- ZrCl4 (P2/c): LDA (remark: doubtful) m_h* (harmonic average over directions) 1.727 m₀
- Hf3ZrO8 (P1), +4.5% shear strain between [010] and [001]: SevenNet-l3i5 (machine-learned potential) elastic strain energy 6.329 meV atom⁻¹, stress in shear 3.771 GPa